According to r2SCAN+U, BaSrFe4O8 in Imm2 has a maximum local spin magnetic moment μ_spin within a sphere of 3.66 Bohr magnetons and a min E(other magnetic orders) − min E(altermagnetic orders) of -68 meV per magnetic atom.

According to r2SCAN meta-GGA, Ti2VIr in Ama2 has a maximum local spin magnetic moment μ_spin within a sphere of 0.71 Bohr magnetons.

At the r2SCAN+U level, Zn2NiWO6 in P2_1/c, #14 shows a maximum local spin magnetic moment μ_spin within a sphere of 1.69 Bohr magnetons and a min E(other magnetic orders) − min E(altermagnetic orders) of -5.4 meV per magnetic atom.

According to r2SCAN meta-GGA, EuGa in C2/m, #12 has a maximum local spin magnetic moment μ_spin within a sphere of 6.87 Bohr magnetons.

According to r2SCAN+rVV10, Cu2MnSnTe4 in I-42m, #121 has a maximum local spin magnetic moment μ_spin within a sphere of 4.31 Bohr magnetons.

At the r2SCAN+U level, CaCo4O8 in C2/m, #12 shows a maximum local spin magnetic moment μ_spin within a sphere of 0.38 Bohr magnetons.

According to r2SCAN meta-GGA, La2MnIr4Ge3 in P-4m2, #115 has a maximum local spin magnetic moment μ_spin within a sphere of 3.65 Bohr magnetons.

At the r2SCAN meta-GGA level, La5Fe2Ag in I4/mcm, #140 shows a maximum local spin magnetic moment μ_spin within a sphere of 2.60 Bohr magnetons and a min E(other magnetic orders) − min E(altermagnetic orders) of -43 meV per magnetic atom.